Simulation summary

Within r2SCAN, N at the Σ13 (320)[001] symmetric tilt grain boundary in fcc Cu (one solute atom per 0.69 nm²) (remark: this method missed its lab check) is found to have a segregation energy from interstitial solution in bulk copper to the energetically most favourable site (negative if bound) of -0.78 eV.